DFT results

Q: What does PBEsol give for In2Ga3AlAs6 in C222 (+3% biaxial strain in the (001) plane)?
A: The E_strain is 12.00 meV atom⁻¹ and the average in-plane stress (tensile positive) is 2.541 GPa.

Q: What does r²SCAN give for Cu3Pd3In2SnSb in Pm (+1% biaxial strain parallel to (001)) (remark: doubtful)?
A: The E_strain is 1.764 meV atom⁻¹.

Q: What does PBEsol give for Ti3InN in Pm-3m (-2.4% uniaxial strain parallel to [001])?
A: The E_strain is 1.349 meV atom⁻¹ and the uniaxial stress (tension positive) is -2.386 GPa.

Q: What does PBEsol give for BaNiO3 in P63mc (+0.75% biaxial strain parallel to (0001))?
A: The E_strain is 0.815 meV atom⁻¹ and the average in-plane stress (tensile positive) is 1.594 GPa.

Q: What does MACE-MPA-0 (machine-learned potential) give for In2ZnN in Cmcm (-3% uniaxial strain along [100])?
A: The E_strain is 2.577 meV atom⁻¹ and the uniaxial stress (tension positive) is -1.681 GPa.

Q: What does MACE-MPA-0 (machine-learned potential) give for body-centered cubic Nb (+0.8% biaxial strain parallel to (110))?
A: The E_strain is 0.080 meV atom⁻¹ and the average in-plane stress (tensile positive) is 0.111 GPa.

Q: What does LDA give for PbGeSeO6 in P312 (+1.5% uniaxial strain along [0001])?
A: The E_strain is 0.890 meV atom⁻¹ and the uniaxial stress (tension positive) is 1.831 GPa.

Task: estimate the CHGNet 0.3.0 (machine-learned potential) result for Mn6O in P-31m (uniaxial strain ∥ [11-20]: -2.25%, transverse dimensions constant) (remark: doubtful: it relaxed to a cell whose proportions differ from the given one's by over 8%).
Answer: E_strain 5.035 meV atom⁻¹ and uniaxial stress (tension positive) -7.278 GPa

Q: What does PET-OMat-S (machine-learned potential) give for RbKCu4Cl4I2 in Pm (+3% biaxial strain in the (100) plane)?
A: The E_strain is 2.304 meV atom⁻¹ and the average in-plane stress (tensile positive) is 0.363 GPa.

Task: estimate the PET-OMAD-S (machine-learned potential) result for Ba2GeSe4 in P21/m (+2% biaxial strain parallel to (100)).
Answer: E_strain 2.814 meV atom⁻¹ and average in-plane stress (tensile positive) 0.728 GPa

Q: What does SevenNet-l3i5 (machine-learned potential) give for Sn2Ge5Se3Te4 in Cm (+3% biaxial strain parallel to (100))?
A: The E_strain is 6.954 meV atom⁻¹ and the average in-plane stress (tensile positive) is 1.261 GPa.

Task: estimate the r²SCAN result for WMoRuCo5 in C2 (-2.4% uniaxial strain along [010], other dimensions held) (remark: doubtful).
Answer: E_strain 11.59 meV atom⁻¹

Q: What does PET-OMAD-S (machine-learned potential) give for ZrIr2Au in P4/mmm (+1% uniaxial strain parallel to [001])?
A: The E_strain is 1.234 meV atom⁻¹ and the uniaxial stress (tension positive) is 2.538 GPa.

Q: What does r²SCAN give for LaY3Ge2Mo2O16 in C2 (+1.5% biaxial strain parallel to (010))?
A: The E_strain is 4.728 meV atom⁻¹ and the average in-plane stress (tensile positive) is 4.256 GPa.

Q: What does PET-OMat-S (machine-learned potential) give for Ga7N2P5 in I-4m2 (uniaxial strain ∥ [001]: +2.25%, transverse dimensions constant)?
A: The E_strain is 3.851 meV atom⁻¹ and the uniaxial stress (tension positive) is 3.004 GPa.

Q: What does PBEsol give for SnGe4Se5 in Immm (+2% uniaxial strain along [001], other dimensions held)?
A: The E_strain is 3.044 meV atom⁻¹ and the uniaxial stress (tension positive) is 2.228 GPa.